First-principles data

As$_{14}$In$_2$Te$_{19}$ (P1, No. 1), two widely spaced dopants
functional: r2SCAN+D3(BJ)
remark: doubtful: it includes the strain energy of another functional's geometry
interaction energy of the pair (negative for attraction): -0.112 eV

Bi$_6$As$_2$SbS$_{11}$ (Cm, No. 8), middle impurity pair
functional: TM
remark: doubtful: it includes the strain energy of another functional's geometry
interaction energy of the pair (negative for attraction): -0.995 eV

Ca$_4$Y$_7$PbO$_{16}$ (Cm, No. 8), dopants close together
functional: DFT (r2SCAN)
interaction energy of the pair (negative for attraction): -0.737 eV

Co$_8$Al$_7$W (Cmmm, No. 65), middle impurity pair
functional: CHGNet 0.3.0 (machine-learned potential)
interaction energy of the pair (negative for attraction): 0.029 eV

Co$_5$IrPd$_6$ (Cm, No. 8), two widely spaced dopants
functional: r2SCAN+rVV10
remark: doubtful: it includes the strain energy of another functional's geometry
interaction energy of the pair (negative for attraction): 0.221 eV

Sc8Se7N (I4/mmm), far pair
functional: hybrid DFT (HSE06)
remark: doubtful: it includes the strain energy of another functional's geometry
interaction energy of the pair (negative for attraction): 0.640 eV

V8CdIr7 (Fmmm), close pair
functional: r2SCAN+SOC
remark: doubtful: it includes the strain energy of another functional's geometry
interaction energy of the pair (negative for attraction): 0.057 eV

Hf$_6$Zn$_5$CoN$_2$ (Ima2, No. 46), middle impurity pair
functional: PET-OMAD-S (machine-learned potential)
interaction energy of the pair (negative for attraction): -0.060 eV

Sc$_7$TaPt$_2$Pd$_4$Zn$_2$ (Cm, No. 8), middle impurity pair
functional: hybrid DFT (HSE06)
remark: doubtful: it includes the strain energy of another functional's geometry
interaction energy of the pair (negative for attraction): -0.359 eV

K8Au2TeCl5 (Cmmm), far pair
functional: DFT (r2SCAN)
remark: doubtful
interaction energy of the pair (negative for attraction): 0.011 eV

Zn8CdSe9 (P1), far pair
functional: Stillinger-Weber (force field)
interaction energy of the pair (negative for attraction): -0.011 eV

Ti$_2$TaNbAl$_{10}$Hg$_2$ (P4mm, No. 99), middle impurity pair
functional: BLYP
remark: doubtful: it includes the strain energy of another functional's geometry
interaction energy of the pair (negative for attraction): -0.627 eV

Ca$_2$Hf$_2$Ge$_2$O$_9$Cl (P1, No. 1), middle impurity pair
functional: r2SCAN+D3(BJ)+SOC
remark: doubtful: it includes the strain energy of another functional's geometry
interaction energy of the pair (negative for attraction): -2.982 eV

MgCd$_7$Se$_4$Te$_4$ (P3m1, No. 156), two widely spaced dopants
functional: DFT (LDA)
remark: doubtful: it includes the strain energy of another functional's geometry
interaction energy of the pair (negative for attraction): -0.238 eV

Mg$_5$NiRh$_5$P (C2/m, No. 12), middle impurity pair
functional: mBEEF
remark: doubtful: it includes the strain energy of another functional's geometry
interaction energy of the pair (negative for attraction): 0.005 eV

Ti$_4$CoRu$_5$Ir$_2$Al$_4$ (I4mm, No. 107), dopants close together
functional: PET-OMAD-S (machine-learned potential)
interaction energy of the pair (negative for attraction): 0.239 eV

Mg2Al4Ti2SO11 (P1), close pair
functional: r2SCAN+rVV10
remark: doubtful: the reference from which the result counts may be unsound
interaction energy of the pair (negative for attraction): -0.816 eV

Hf$_3$ZrTiSe$_9$Cl, two-dimensional (2D) nanosheet, dopants close together
functional: hybrid DFT (HSE06)
remark: doubtful: it includes the strain energy of another functional's geometry
interaction energy of the pair (negative for attraction): 0.099 eV

Mg$_4$NiB$_{15}$ (P1, No. 1), two widely spaced dopants
functional: r2SCAN+rVV10
remark: doubtful: the reference from which the result counts may be unsound
interaction energy of the pair (negative for attraction): -1.192 eV

In4Ga4Te7I (Cm), close pair
functional: PET-OMAD-S (machine-learned potential)
interaction energy of the pair (negative for attraction): 0.112 eV

Sn$_2$Ge$_2$AsO$_7$ (Cm, No. 8), two widely spaced dopants
functional: DFT-PBEsol
interaction energy of the pair (negative for attraction): -1.362 eV

InGa7AsP7 (Pmm2), close pair
functional: PBEsol+D3
remark: doubtful: it includes the strain energy of another functional's geometry
interaction energy of the pair (negative for attraction): 0.001 eV

GaPb$_5$STe$_5$ (P1, No. 1), dopants close together
functional: vdW-DF2
remark: doubtful: it includes the strain energy of another functional's geometry
interaction energy of the pair (negative for attraction): -0.287 eV

Ta$_4$Cr$_7$Mo (C222$_1$, No. 20), middle impurity pair
functional: SevenNet-0 (machine-learned potential)
interaction energy of the pair (negative for attraction): -0.095 eV

Ag$_5$SnP$_2$Se$_8$ (P1, No. 1), middle impurity pair
functional: DFT (r2SCAN)
remark: doubtful: the reference from which the result counts may be unsound
interaction energy of the pair (negative for attraction): -0.624 eV

Ti$_8$Nb$_2$C$_7$N (Pm, No. 6), middle impurity pair
functional: hybrid DFT (HSE06)
remark: doubtful: it includes the strain energy of another functional's geometry
interaction energy of the pair (negative for attraction): 0.019 eV

Ta$_9$As$_2$Te$_{16}$ (P1, No. 1), dopants close together
functional: r2SCAN+rVV10+SOC
remark: doubtful: it includes the strain energy of another functional's geometry
interaction energy of the pair (negative for attraction): 0.058 eV

ZrNb$_5$Mo$_{10}$ (I4$_1$/amd, No. 141), two widely spaced dopants
functional: PET-OMat-S (machine-learned potential)
interaction energy of the pair (negative for attraction): 0.033 eV

Ba2Sr2Ge2AsSe7 (P1), middle pair
functional: SevenNet-l3i5 (machine-learned potential)
interaction energy of the pair (negative for attraction): -0.184 eV

Ga6Al2P2SiSb5 (Amm2), far pair
functional: r2SCAN+rVV10
interaction energy of the pair (negative for attraction): 0.070 eV

Mg$_9$CdAu$_6$ (P$\bar{6}$, No. 174), dopants close together
functional: PET-OMAD-S (machine-learned potential)
interaction energy of the pair (negative for attraction): 0.075 eV

Ta$_3$Mo$_3$S$_5$NSe$_6$, two-dimensional (2D) nanosheet, dopants close together
functional: mBEEF
remark: doubtful: it includes the strain energy of another functional's geometry
interaction energy of the pair (negative for attraction): -0.744 eV